DFT results

Calculations on the V-Pd-Au compound VPd5Au2 (I4/mmm, #139) with r2SCAN yield a density of states at the Fermi level of 0.54 per eV per atom.
Calculations on Cs3AuHCl (P2_1/m, #11) with r2SCAN+rVV10 yield a mean atomic volume of 39.5 Å³ per atom.